hybrid DFT (HSE06) run on Er3Si5(0001)/Si(111) interface with B substituted for Si, 1.3×10¹⁴ per cm² (remark: another sort of site lies lower; an idealized interface; the same calculation in r2SCAN failed its lab check) finished: Schottky barrier height for electrons, φBn = 0.77 eV, valence-band Schottky barrier = 0.38 eV
r2SCAN+rVV10 with HSE06 band edges run on Cmcm SnSe(010) on I4/mcm CsN3(112) finished: hole barrier from SnSe into CsN3 = 1.57 eV, electron barrier from CsN3 into SnSe = -3.34 eV
r2SCAN+rVV10 with HSE06 band edges run on Na2Se(110)/Ba3As14(001) finished: hole barrier from Na2Se into Ba3As14 = -0.07 eV, electron barrier from Ba3As14 into Na2Se = 1.12 eV
r2SCAN+rVV10 run on TaS2(0001) on top of cubic C(111) finished: minimum interfacial distance = 1.92 Å
DFT (r2SCAN) run on BeAu in contact with ZnO(10-10) finished: γ_int = -0.45 J/m2
r2SCAN+rVV10 run on P-3m1 SnSe2(0001) on R3m GeTe(11-20) finished: W_sep = 0.31 J/m2, minimum interfacial distance = 3.18 Å, interfacial dipole = 0.77 eV
DFT (r2SCAN) run on Ga in place of Si at the interface of C54-TiSi2(311) on Si(111), 1.3×10¹⁴ per cm² (remark: an idealized interface; this method failed its lab check) finished: Schottky barrier height for electrons, φBn = 0.45 eV, valence-band Schottky barrier = 0.33 eV
r2SCAN+rVV10 run on CoB(210) on top of TiSi2(010) (Cmcm) finished: W_sep = 3.95 J/m2, minimum interfacial distance = 2.15 Å, contact potential = 1.71 eV
DFT (r2SCAN) run on Ti in contact with c-BN(110) finished: γ_int = 1.38 J/m2
DFT (r2SCAN) run on a-Pr2Si2O7–GaN interface (remark: a learned potential made the glass) finished: mass density of the insulator = 4.643 g/cc, insulator's high-frequency relative permittivity ε∞ = 3.171
r2SCAN+rVV10 run on F-43m BeTe(110) on I-42d AgInS2(110), fit 2 (remark: this method missed its lab check) finished: hole barrier from BeTe into AgInS2 = 0.16 eV, electron barrier from AgInS2 into BeTe = 1.40 eV
r2SCAN+rVV10 with HSE06 band edges run on InGaAs2(112) [zincblende (110)] contacted by MnAl(001) (remark: this method failed a lab check: a barrier's change between two metals on one substrate) finished: n-type Schottky barrier height = -0.10 eV, p-type Schottky barrier height = 0.66 eV
DFT (r2SCAN) run on amorphous HfO2 on monolayer WSe2 (remark: a learned potential made the glass; this method failed its lab check) finished: mass density of the insulator = 8.912 g/cc, insulator's high-frequency relative permittivity ε∞ = 4.128
dielectric-dependent PBE0 run on amorphous Al2Ti2O7 on Si (remark: a learned potential made the glass; this method failed its lab check) finished: theoretical dielectric film band gap (Eg) = 5.571 eV
DFT (r2SCAN) run on crystalline W3Rh/a-Al2O3 gate stack, with 2 interfacial O atoms per nm² (remark: a learned potential made the glass) finished: metal work function after separation from the dielectric = 4.949 eV, work of separation with slabs frozen at the interface geometry = 3.060 J/m2
r2SCAN+rVV10 run on W(110) on V-ended V3Si(001) (A15 structure) finished: W_sep = 4.82 J/m2, min(W_sep, 2γ_metal) = 4.82 J/m2, angle of contact = 77 degrees, interfacial distance = 1.76 Å
r2SCAN+rVV10 run on Fd-3m ZrMo2(100) on Amm2 BaTiO3(010) (remark: this method failed a lab check: work of separation) finished: W_sep = 2.19 J/m2
DFT (r2SCAN) run on largely disordered Zn3Zr/a-HfO2 gate stack, with 4.5 interfacial O atoms per nm² (remark: a learned potential made the glass; this method failed its lab check) finished: gate electrode EWF = 3.973 eV
r2SCAN+rVV10 with HSE06 band edges run on AlInP2(100) [zincblende (110)]/CuInS2(110) (remark: not checked against measurements) finished: hole barrier from AlInP2 into CuInS2 = 0.11 eV, electron barrier from CuInS2 into AlInP2 = 1.11 eV
hybrid DFT (HSE06) run on F-43m BeTe(110) on P-4m2 AlInP2(100) [zincblende (110)], fit 3 (remark: this method missed its lab check) finished: hole barrier from BeTe into AlInP2 = 0.30 eV, electron barrier from AlInP2 into BeTe = 0.49 eV
DFT (r2SCAN) run on S_Si at the A-type CoSi2/Si(111) interface, 1.95×10¹⁴ per cm² (remark: a nearly equal site gives another shift; the contact is strongly strained; a lone dopant may differ; an idealized interface; this method failed its lab check) finished: bulk-to-interface segregation energy ΔE_seg (CoSi2 bulk reference) = -0.26 eV
HSE06+SOC run on ZnSe/Ge heterostructure, strained to GaAs (110) (remark: this method failed a lab check: barrier for electrons) finished: electron barrier from ZnSe into Ge = -0.052 eV; vs experiment: the interface of Ge with ZnSe: conduction band offset 0.51 eV (ZnSe's edge is the higher, average of several measurements, amorphous and crystalline Ge, photoemission)
DFT (r2SCAN) run on YCu2 in contact with O-terminated diamond(110) finished: γ_int = -1.81 J/m2
r2SCAN with HSE06 band edges run on ZrIr3 in contact with ZnO(10-10) (remark: this method failed its lab check) finished: n-type Schottky barrier height = -0.46 eV, p-type Schottky barrier height = 2.96 eV